Simulation summary

[HSE06+D3] tetragonal lead(IV) sulfide (P42/nmc, #137): volume = 25.5 Å³ per atom
[r²SCAN] (01-1) triclinic rubidium niobate surface: surface energy = 0.32 J/m²
[r²SCAN] (10-2) monoclinic Li4MgHg surface (P21/m, #11): work function = 3.10 eV
[r²SCAN] monoclinic Ti2CoSi2 (C2/m, #12): shear modulus = 100 GPa, Young's modulus = 249 GPa
[DD-r²SCANH] tetragonal MgAl2SiN4 (I-42m, #121): theoretical band gap = 5.51 eV
[r²SCAN] Zr6C5O (C2/m): bulk modulus = 228 GPa
[r²SCAN] triclinic Hf14ZrReO32 (P1, #1) (remark: the magnetic order is undecided): net magnetic moment = 0.02 μB per atom
[RPBE] (0001) rhombohedral Ba2NiIr surface (R3m, #160): adsorption energy of H by RPBE = -0.38 eV, adsorption energy of S by RPBE = -2.215 eV, adsorption energy of H less that of S by RPBE = 1.84 eV
[r²SCAN] orthorhombic Nb4SiTe4 (Pbam, #55): bulk modulus = 20 GPa
[r²SCAN+rVV10] orthorhombic CuGeAsS (Pca21, #29): bulk modulus = 79 GPa
[r²SCAN+rVV10] CdZr(AsO4)2 (C2/m): formation energy = -2.00 eV per atom
[the study of a defect (r²SCAN, against HSE06's band edges)] sillenite-type bismuth silicon oxide, In on the Si site (InSi): defect's formation energy in mid-gap, under the growth that favours it = 0.45 eV
[r²SCAN] Mn4FeGe3 (P-31m), (11-22) surface: work function = 4.32 eV
[r²SCAN] hexagonal Hf2V3Co (P63/mmc, #194): density = 10.19 g/cm³, energy above competing phases = 14 meV/atom, cohesive energy = 5.38 eV/atom, states at Fermi level = 0.72 per eV per atom
[r²SCAN] monoclinic Fe8Co2Ga (C2/m, #12): largest atomic moment = 2.84 μB, magnetisation = 2.25 T, size of the spin polarisation at Fermi level = 31 %, lead of parallel spins over the best other order = 78 meV per magnetic atom
[r²SCAN] cubic Cu7Be (Fm-3m, #225): volume = 11.1 Å³ per atom
[r²SCAN] orthorhombic Li2TaO3 (Immm, #71): net magnetic moment = 0.00 μB per atom
[an optimally tuned hybrid] monoclinic titanium oxysulfate (C2/c, #15): theoretical band gap = 4.86 eV
[r²SCAN] (100) cubic La4Ir6O19 surface (I23, #197): surface energy = 1.41 J/m²
[r²SCAN+rVV10] (010) orthorhombic NbWS4 surface (Pmmn, #59): work function = 6.12 eV
[r²SCAN] tetragonal GdNiIn5 (P4/mmm, #123): mean linear thermal expansion at 300 K in the full quasi-harmonic approximation by r2SCAN = 18.3 10⁻⁶/K, share of the positive part of the expansion at 300 K that modes with a negative Grüneisen parameter cancel, by r2SCAN = 0.00 %
[HSE06] rhombohedral Ca2Pt3O8 (R-3m, #166): theoretical least direct gap = 3.08 eV
[r²SCAN+rVV10] orthorhombic Cd3Te2S (Fdd2, #43): theoretical band gap = 1.08 eV
[r²SCAN] tetragonal Fe31Pd32Cu (I4/mmm, #139): largest atomic moment = 3.36 μB, magnetisation = 1.45 T, size of the spin polarisation at Fermi level = 52 %, lead of parallel spins over the best other order = 21 meV per magnetic atom